## Cu interstitial near the amorphous SiO2/amorphous InGaZnO4 interface, within amorphous InGaZnO4, 0.2 Å off interface 2, attached to 4 O in charge state q = +3, to 2 O in charge state q = +1
HSE06 results
remark: one site in one model; the glass itself may hold the carrier; not converged with the cell's size
transition level above valence band of amorphous InGaZnO4 (+2/+1): 2.16 eV
transition level below conduction band of amorphous InGaZnO4 (+2/+1): 0.46 eV
transition level above valence band of amorphous SiO2 (+2/+1): 3.32 eV
transition level below conduction band of amorphous SiO2 (+2/+1): 4.15 eV